anatase TiO2 (I41/amd), Ni on Ti's site, charge +2, spin 1, about C2 symmetry by DD-PBE0 on HSE06 geometries (remark: a lower, rearranged state exists) → net spin on all the Ni atoms 0.05 electrons, net spin on all the O atoms 2.01 electrons, net spin on all the Ti atoms -0.06 electrons